DFT results

SiO₂(101) (α-cristobalite, 4.9 single silanols/nm²), band of the bend of OH bonded to Si (mixed with the Si-O stretch of OH bonded to Si; motion of the slab's own bonds; 3 modes per cell) at the reacting site after the step O-SiMe3* + HfCl4 → O-HfCl3* + SiMe3Cl (earlier: SiMe3(NMe2) binds at O-H and loses NMe2 as HNMe2), 1.6 nm² cell by rev-vdW-DF2 (remark: such values missed their lab check in r2SCAN+rVV10; the product may have lower forms; less sure, as it couples to atoms that were held) -> intensity-weighted mean harmonic frequency 860 1/cm
HCOOH(ads) → COOH(ads) + H(ads) on Ir(111) at a Cl precoverage of 7.8 nm⁻², 1.03 nm² cell by RPBE//rev-vdW-DF2 (remark: the layer rearranges into a higher form than its reference, and a lower one may exist; the search may have missed a lower arrangement of the layer) -> Ea from the adsorbed reactant 1.42 eV, transition-state energy relative to the separately adsorbed products 0.84 eV, ETS − E(gas-phase reactant) 1.48 eV